Computed values

Task: estimate the RPBE ΔSCF on r2SCAN+rVV10 geometries result for a C atom (bonded to 2 H and 2 F) of gaseous difluoromethane (CH2F2) (isolated molecular species).
Answer: binding energy Eb of the carbon 1s level with respect to the vacuum level on a scale anchored to one measured peak 296.12 eV and C 1s binding energy shift relative to C bonded to 4 H in gas-phase CH4 5.28 eV

Task: estimate the r2SCAN+rVV10 result for one CH4 molecule in silicon (amorphous, hydrogenated, 10 at.% H, cell formula H12Si108) (site of lowest insertion energy in one supercell, nearest atom of the unperturbed glass 2.86 Å from its center, tightest contact H–Si 2.41 Å, thermal motion neglected) (remark: a learned potential made the glass).
Answer: 7th highest harmonic frequency from the guest-only partial Hessian 1300 1/cm, 8th highest harmonic frequency from the guest-only partial Hessian 1280 1/cm, 9th highest harmonic frequency from the guest-only partial Hessian 1280 1/cm, 10th highest harmonic frequency from the guest-only partial Hessian 410 1/cm, 11th highest harmonic frequency from the guest-only partial Hessian 340 1/cm and 12th highest harmonic frequency from the guest-only partial Hessian 290 1/cm

Task: estimate the r²SCAN result for rhombohedral Al2O3 [No. 167] (corundum-type, isotropic in-plane tensile strain in (11-20), zero stress normal to the plane) (remark: past the first instability in r2SCAN).
Answer: smallest elastic wave modulus when biaxially strained by 10% -347.3 GPa

Task: estimate the LDA on r2SCAN geometries result for the four-layer ABAB-stacked (hexagonal) inclusion on (111) in cubic Ir [No. 225] (upper and lower faces combined) (remark: not checked against measurements).
Answer: planar fault energy 852 mJ/m²

Q: What does r2SCAN on HSE06 geometries give for As_O in monoclinic ZrO2 [No. 14] (charge 0, spin 1/2, on the O site with 3 Zr at a mean 2.09 Å, about C1 symmetry, nucleus: Zr with 6 O at 2.03 to 2.27 Å and 1 As at 2.83 Å, 2.83 Å from the atom with the most spin) (remark: this charge is never the stable one; the isotropic part is numerically unsure by about 3 MHz; the isotropic part lacks core polarization; in a test radical the isotropic part was over 25% off the all-electron value)?
A: The ⁹¹Zr isotropic hyperfine coupling constant is -13.4 MHz.

Q: What does transition-state theory on RPBE//r2SCAN+rVV10 give for the reaction SiCl4(g) + H* → SiCl3* + HCl(g) (exchange with a surface group; the two bonds swap partners) at a surface Si atom that is rebonded to a step on H-terminated Si(001)-(2×1) with rebonded SB steps (in-plane supercell area 4.73 nm²) (remark: not checked against measurements; a lower path may exist)?
A: The lg(r/s⁻¹) per free surface site, gas → TS, 1 Torr, 400 °C is -16.6, the lg(r/s⁻¹) per free surface site, gas → TS, 1 Torr, 600 °C is -12.1, the lg(r/s⁻¹) per free surface site, gas → TS, 1 Torr, 800 °C is -9.2 and the lg(r/s⁻¹) per free surface site, gas → TS, 1 Torr, 1000 °C is -7.2.

In the lab, GaAs (F-43m) shows a defect level below the conduction band of 5.752 meV (for Pb, donor, Ga site) and a defect level below the conduction band of 0.00577 eV (for Pb, donor).
Q: What does r2SCAN with HSE06 band edges give for Pb_Ga in ZB GaAs (remark: spin-orbit coupling matters here, and is left out; this method missed its lab check)?
A: The donor level (+/0) above Ev is 1.20 eV and the donor level (+/0) below Ec is 0.15 eV.

Q: What does transition-state theory on HSE06-D3(BJ)//r2SCAN+rVV10 give for the reaction O-H* + HfCl4 → O-HfCl3* + HCl on Mo native oxide, modeled as a-MoO3 with 4.1 OH/nm² (surface cell area 1.46 nm², p = 10 Pa) (remark: not checked against measurements; one patch of a glass that a learned potential made)?
A: The −kB d ln k_des/d(1/T) of the gaseous product at 250 °C is 0.46 eV and the log10 of the desorption rate constant of the gaseous product in s⁻¹ at 250 °C is 11.1.

Q: What does ωB97X-D3(BJ) give for the gas-phase conversion of SiF4 to SiF3I via protonolysis by HI with release of HF?
A: The ΔS‡(298 K, 1 bar) relative to separated reactants on the singlet surface is -122.6 J/(mol K) and the ΔZPE‡ (singlet, relative to separated reactants) is 1.6 kJ/mol.

Task: estimate the LAK ΔSCF on r2SCAN geometries result for an O atom (bonded to 3 Ti at 2.17 to 2.27 Å and 2 Zr at 2.18 to 2.43 Å; 3.3 Å from the defect's centre; 1.4 Å outside the electrode's outer plane that the polarization points away from) at Cl on O's site (1.6 Å into the orthorhombic Hf0.5Zr0.5O2 from the electrode's outer plane that the polarization points away from) in a stack of o-Hf0.5Zr0.5O2 layer with TiN(111) contacts on both sides and a surplus of 5.6 O atoms per nm² (remark: atoms' shifts narrowly missed their lab check; one small model of the interface; the oxide has a head-to-head domain wall).
Answer: O 1s binding energy shift with respect to the same atom without the defect 0.25 eV

Q: What does PBEsol give for Cl substituting for Si at the coincidence interface of B20 CoSi(001) with bcc Ta(110) (A = 1.15 nm² per solute, coincidence lattice of 6:15 surface meshes, azimuthal rotation 1°, Ta strained by 2.7% and -3.2%) (remark: the same calculation in r2SCAN missed its lab check; an idealized interface, with no sites tried inside the Ta; the interface was relaxed in a higher electronic state; the conductor would break within itself first)?
A: The effect of solute on work of separation, per solute atom, Rice-Wang (positive = cohesion-enhancing, negative = embrittling), CoSi-side fracture surface carrying the solute is -2.21 eV.

Task: estimate the r2SCAN+rVV10 result for a supported Ag_5 cluster on bare TiN(100) (lowest-energy geometry found, no chemical reaction with the support) (remark: this method missed its lab check; a larger cell may hold a lower, longer shape).
Answer: average adatom–adatom binding energy per atom of the cluster, isolated-adatom reference (positive = attractive) 0.61 eV, reaction energy for cluster(N) → cluster(N−1) + isolated adatom, all adsorbed 0.84 eV, ΔE per atom relative to bulk metal 0.99 eV, cohesive energy per atom of the adsorbed cluster, including its bonding to the surface, vs. free atoms (positive = bound) 2.18 eV and energy required to break up into separate 3- and 2-atom clusters on the surface 1.42 eV

Q: What does PW6B95-D3(BJ)//ωB97X-D3(BJ) give for an intermediate of the gas-phase ligand exchange Hf(N(CH3)2)4 + BH3 → HfH(N(CH3)2)3 + BH2N(CH3)2 (singlet, with both the reactant and the product bonds) (remark: not checked against measurements)?
A: The relative enthalpy ΔH at 298 K (isolated reactants taken as zero) is -219.6 kJ/mol.

Q: What does r2SCAN+rVV10//rev-vdW-DF2 give for the reaction AlHBr2* → AlHBr* + Br* on W(110) (remark: this method puts whole depositions too far uphill)?
A: The ΔE of reaction with adsorbates at infinite separation is -0.72 eV.

Q: What does CCSD(T)//ωB97X-D3(BJ) give for the gas-phase silylation Si(CH3)3(N(CH3)2) + SiH4 → CH3Si(CH3)2SiH3 + HN(CH3)2 (remark: not checked against measurements)?
A: The ΔH‡ (298 K, singlet path, vs. separated reactants) is 192.0 kJ/mol.

Q: What does r2SCAN+rVV10 give for the (21-30)-plane 180° domain wall of wz-AgI (IDB* model, kink interval 2½ cells, step mechanism: kink motion, biaxial strain (in the plane perpendicular to the polarization axis): +3%) (remark: this method missed its lab check)?
A: The excess length normal to the domain wall is -16 pm.